With DFT-r2SCAN, we obtain for the (10-10) surface of KNaThF6 in P-3 (ending in F over half a plane of Na and F) an empty surface state depth below EC of 0.21 eV and a mean in-plane tensile surface stress of 0.0 N/m.
With r2SCAN+U, we obtain for the (01-12) surface of ilmenite-type MnGeO3 in R-3 (ending in O over O and Mn) an empty surface state depth below EC of 0.16 eV and a mean in-plane tensile surface stress of 1.1 N/m.
Calculations on the (-111) surface plane of triclinic Cs4MnAs2S8 in P-1 (S termination above 2 Cs) with r2SCAN+rVV10 yield an empty surface state depth below EC of 0.14 eV and a mean in-plane tensile surface stress of 0.2 N/m.
Calculations on the (100) surface plane of orthorhombic LiSrSb in Pnma (a half-occupied layer of Sr termination above Li, Sb, Sb, Li, 2 Sr and Li) with r2SCAN+rVV10 (remark: The ionisation energy lies outside the usual range, so it may be wrong) yield an empty surface state depth below EC of 0.53 eV and a mean in-plane tensile surface stress of 0.1 N/m.
Calculations on the (11-20) surface of LiSr3SbO6 in R-3c (ending in 2 Sr over 2 O) with DFT-r2SCAN yield an empty surface state depth below EC of 0.94 eV and a mean in-plane tensile surface stress of 0.7 N/m.
With r2SCAN+U, we obtain for the (111) surface of CaMnF6 in Fm-3m (ending in half a plane of Ca over 3 F) an empty surface state depth below EC of 0.25 eV and a mean in-plane tensile surface stress of 0.5 N/m.
Calculations on the (010) surface plane of monoclinic BaCaCoN2 in C2/m (BaCaCoN2 termination above BaCaCoN2) with DFT-r2SCAN yield an empty surface state depth below EC of 0.19 eV and a mean in-plane tensile surface stress of 0.7 N/m.
With DFT-r2SCAN, we obtain for the (0001) surface plane of ilmenite-type ZnSiO3 (Zn termination above 3 O) an empty surface state depth below EC of 0.29 eV and a mean in-plane tensile surface stress of -1.5 N/m.
Calculations on the (101) surface plane of β-BaB4O7 (B2O3 termination above BaO2) with DFT-r2SCAN yield an empty surface state depth below EC of 1.56 eV and a mean in-plane tensile surface stress of 0.4 N/m.
Calculations on the (116) surface plane of tetragonal CuAl2AsSe2 in I-4m2 (CuAl2AsSe2 termination above CuAl2AsSe2) with DFT-r2SCAN yield an empty surface state depth below EC of 0.17 eV and a mean in-plane tensile surface stress of 0.5 N/m.
Calculations on the (11-21) surface plane of trigonal Ba3P6O6N8 in P-3 (N termination above P) with DFT-r2SCAN yield an empty surface state depth below EC of 0.56 eV and a mean in-plane tensile surface stress of 3.0 N/m.
With r2SCAN+U, we obtain for the (010) surface plane of monoclinic Cs2Mn(SO4)2·6H2O in P21/c (O termination above OH) an empty surface state depth below EC of 0.12 eV and a mean in-plane tensile surface stress of 0.3 N/m.
Calculations on the (2-10) surface plane of triclinic Ag(AsF6)2 in P-1 (2 F (out of Ag(AsF6)2) termination above AgAs2F10 (out of Ag(AsF6)2) and Ag(AsF6)2) with r2SCAN+rVV10 yield an empty surface state depth below EC of 0.15 eV and a mean in-plane tensile surface stress of 0.1 N/m.
Calculations on the (100) surface of Ba2FeO3F in P4/nmm (ending in Ba2FeO3F over Ba2FeO3F) with r2SCAN+U yield an empty surface state depth below EC of 0.11 eV and a mean in-plane tensile surface stress of 1.0 N/m.
Calculations on the (105) surface of Ba2ZnO2F2 in I4/mmm (ending in half a plane of O over BaF) with DFT-r2SCAN yield an empty surface state depth below EC of 0.42 eV and a mean in-plane tensile surface stress of -0.3 N/m.
Calculations on the (001) surface plane of tetragonal Ba3Zr2S7 in I4/mmm (S termination above Ba) with r2SCAN+rVV10 yield an empty surface state depth below EC of 0.16 eV and a mean in-plane tensile surface stress of 0.5 N/m.